Simulation summary

[BEEF-vdW on rev-vdW-DF2 geometries] bare (10-10)-oriented AlN surface, ordered monolayer of the carboxylic acid C19H38O2 (R-COOH → RCOO* + H*, R = octadecyl, H* on a surface anion), 4.32 molecules per nm², 2 per cell (remark: not checked against measurements): energy change per molecule on reaction of the gas with the uncoated surface (negative if energy is released) = -5.08 eV
[RPBE//rev-vdW-DF2] the reaction Cu(CF3C(O)CC(CF3)O)* → Cu* + CF3C(O)CC(CF3)O* on Al/Cu-terminated θ-CuAl2(101) (remark: this method puts whole depositions too far uphill): surface reaction energy ΔE, each adsorbate in its own cell = 0.18 eV
[LAK on r2SCAN geometries] amorphous indium zinc oxide with an atomic In:Zn ratio of 1:2, Zn atom (bonded to 4 O; 3.94 Å from the defect) at an O vacancy with one H 2.4 Å away (charge -1; as H on metal; the missing O was bonded to 2 In and 2 Zn; the metals nearest to the vacant site are In at 1.8 Å, Zn at 2.2 Å, In at 2.4 Å, Zn at 2.4 Å and Zn at 3.5 Å) (remark: such values missed their lab check; a learned potential made the glass; it may ionize in a larger cell; metals trap two of the electrons, and in HSE06 such forms are almost never as stable as charge +1): ⁶⁷Zn quadrupolar coupling constant C_Q = -11.6 MHz
[rev-vdW-DF2] RhF6 adsorbed on Rh(111) already carrying 9.9 O adatoms per square nanometre, 1.01 nm² cell (remark: the layer rearranges into a higher form than its reference, and a lower one may exist; the search may have missed a lower arrangement of the layer): q_ads (Bader) = -1.11 e, adsorption-induced work function change = 1.47 eV, harmonic ν_max of the adsorbate = 644 cm^-1
[r2SCAN+rVV10//rev-vdW-DF2] H2O(ads) → OH(ads) + H(ads) on Ru(0001) at a PF3 precoverage of 2.9 nm⁻², 1.02 nm² cell (remark: the same calculation in rev-vdW-DF2 missed its lab check on clean surfaces' barriers; any barrier to entering the layer is left out): energy of the activated complex relative to the reactant in the gas phase = 0.08 eV
[LAK on r2SCAN geometries] amorphous In-Ga oxide (In:Ga = 2:1), O atom (bonded to 3 In and 1 Ga; 3.90 Å from the defect) at interstitial H (charge -1; as H on metal; nearest metals In at 1.8 Å, In at 2.0 Å, In at 3.0 Å, In at 3.4 Å and Ga at 3.5 Å) (remark: such values missed their lab check; a learned potential made the glass; usually not the lowest form at this charge; includes a lasting rearrangement of the glass): ¹⁷O QCC (C_Q) = -3.05 MHz
[RPBE//r2SCAN+rVV10] GaN(0001) surface precovered with 3/4 ML NH2 and 1/4 ML NH3 atop Ga, with 3.8 HCl per nm² then adsorbed, removal of one surface atom as GaCl3(g), 1.05 nm² cell (remark: not checked against measurements; a rebuilt layer, which a real surface needn't reach; an upper bound; the polar slab has an unscreened field): removal energy at the easiest site found, with any ligands taken from the surface = 1.72 eV
[r2SCAN] underdense amorphous InGaZnO4 of density 5.24 g/cm³, H atom (neighbours Ga at 1.67 Å (which has 3 O), Ga at 1.90 Å (2 O); nearest O at 2.66 and 2.75 Å) at an O vacancy holding one H (charge 0; as H on metal; the missing O was bonded to 2 Ga and 1 Zn; nearest metals Ga at 2.1 Å, Ga at 2.5 Å, Zn at 2.7 Å, Ga at 3.4 Å and In at 3.4 Å) (remark: a learned potential made the glass; this form is never the stable one in HSE06): spin-up minus spin-down s-electron count in the atomic PAW sphere = 0.013 electrons